Simulation summary

## CoFe in No. 11
RPBE results
magnetic moment: 2.3 μB/atom
measured: CoFe (Pm-3m): saturation moment per atom = 2.4 μB (nearly complete atomic order)